Calculated properties

gaseous SiF3(OtBu)⁺ (doublet, cation of: (tert-butoxy)trifluorosilane) was studied in ωB97X-D3(BJ), where its Hirshfeld spin population on the tert-butoxo ligand equals 0.98.

Within B2GP-PLYP-D3(BJ)//ωB97X-D3(BJ), SiCl<sub>3</sub>⁻ formation from gaseous Si(CF<sub>3</sub>)Cl<sub>3</sub> by electron-induced dipolar dissociation with loss of CF<sub>3</sub>⁺ (remark: not checked against measurements) is found to have a thermochemical threshold energy at 0 K of 9.74 eV.

Within r²SCAN+rVV10//rev-vdW-DF2, breakdown of CH<sub>2</sub>C already adsorbed on ruthenium (10-11) into CH<sub>2</sub>* and adsorbed C (remark: the same calculation in rev-vdW-DF2 missed its lab check) is found to have an activation barrier from the adsorbed reactant of 1.13 eV.

Within rev-vdW-DF2, the reaction Ti(CH3CH(CH3)O)2(NH2)* → Ti(CH3CH(CH3)O)2(NH)* + H* on N/Ti-terminated TiN(100) (remark: this method missed its lab check) is found to have an activation barrier from the adsorbed reactant of 0.90 eV.

FC6H4NH2 adsorbed on methylated a-SiO<sub>2</sub> slab modeling SiOCH, bearing 2.8 Si-CH<sub>3</sub> groups and 1.4 OH groups per nm² (surface cell area 1.45 nm²) was studied in transition-state theory on HSE06-D3(BJ)//r²SCAN+rVV10 (remark: not checked against measurements; one patch of a glass that a learned potential made; the slab may have a lower form), where its Arrhenius activation energy of molecular desorption (250 °C) equals 0.94 eV, its log10 of the rate constant of molecular desorption in s⁻¹ (150 °C) equals 6.6, its log10 of the rate constant of molecular desorption in s⁻¹ (250 °C) equals 8.7, its log10 of the rate constant of molecular desorption in s⁻¹ (350 °C) equals 10.2 and its log10 of the rate constant of molecular desorption in s⁻¹ (450 °C) equals 11.2.

Within ωB97X-D3(BJ), the pre-reactive complex for gas-phase ligand exchange between Si(CH3)4 and AlCl3 to form SiCl(CH3)3 and Al(CH3)Cl2 (singlet) is found to have an entropy at 298 K and 1 bar relative to the separated reactants of -144.8 J/(mol K) and a total Hirshfeld charge on the first reactant's atoms of 0.27 e.

Within r²SCAN, Ir self-diffusion along the coincidence interface of Ir(111) with N-terminated WC-type TaN(0001) (16:13 coincidence cell, rotation angle 13.9°, TaN strained by 2.7% and 2.7%) (remark: this method missed its lab check; an idealized interface) is found to have a migration barrier of the Ir vacancy (along [-101]) of 1.77 eV, a migration barrier of the Ir vacancy (along [1-21]) of 1.77 eV, a migration barrier of the Ir self-interstitial (along [-101]) of 1.94 eV and a migration barrier of the Ir self-interstitial (along [1-21]) of 1.94 eV.

Within rev-vdW-DF2, the band of the antisymmetric Mo-F stretch of F bonded to Mo (mixed with the skeletal bend at Al bonded to six O; one mode per cell) at the reacting site after the step O-H* + O-MoF5* → (O)2MoF4* + HF (earlier: MoF6 binds at O-H and loses F as HF) on hydroxylated α-Al<sub>2</sub>O<sub>3</sub>(0001) slab bearing 15.3 bridging OH per square nanometer of surface (1.4 nm² surface cell) (remark: not checked against measurements; the product may have lower forms; less sure, as it couples to atoms that were held) is found to have an infrared intensity (per cell, field normal to the surface) of 0.1 km/mol.